Simulation summary

crystal  case  theory  remark  ¹⁷O C_Q [MHz]  EFG asymmetry parameter η
amorphous In-Zn oxide (In:Zn = 1:3)  O atom (neighbours Zn at 1.97 Å (which has 5 O), Zn at 2.00 Å (4 O), In at 2.13 Å (5 O), In at 2.16 Å (6 O); 2.56 Å from the defect) at interstitial H (charge -1; as H on metal; nearest metals In at 2.0 Å, In at 2.1 Å, Zn at 2.4 Å, Zn at 2.6 Å and Zn at 2.7 Å)  DFT (r2SCAN)  such values missed their lab check; a learned potential made the glass; usually not the lowest form at this charge  -0.63  0.49